LC-ωPBE predicts that Ba2B10O17 (P-1) (on the r2SCAN structure) has a calculated E_g of 13.3 eV. r2SCAN+rVV10 gives spinel cadmium ferrite a length of lattice vector a of 8.685 Å. Experimentally, CdFe2O4 (Fd-3m) has a = 8.69 Å (cF56).